Calculated properties

GeSb2Br2 in P-3m1 was studied in r2SCAN+rVV10, where its bulk modulus B0 equals 20 GPa.
Within DFT (r2SCAN), EuGa18B5ON23 in P1 is found to have a bulk modulus B0 of 192 GPa.
K2Hf3Pd9As3P4 in P-6 was studied in r2SCAN+rVV10, where its bulk modulus B0 equals 125 GPa.
Within r2SCAN+rVV10, Sc3Nb3Os8Sn2 in Pm-3m is found to have a bulk modulus B0 of 244 GPa.
Within r2SCAN+rVV10, Cs2TlAgCl6 in Fm-3m is found to have a bulk modulus B0 of 34 GPa.
Li11Ti24N36 in Pmmm was studied in DFT (PBEsol), where its bulk modulus B0 equals 217 GPa.
Zr2AsN2 in P-3m1 was studied in DFT (r2SCAN), where its bulk modulus B0 equals 146 GPa.
Within r2SCAN+rVV10, Cu3SbSe4 in I-42m is found to have a bulk modulus B0 of 69 GPa.